Computed values

| Formula | Space group | Functional | Computed energy band gap [eV] |
|---|---|---|---|
| SrCl2·6H2O | P321 | HSE06 hybrid DFT | 6.50 |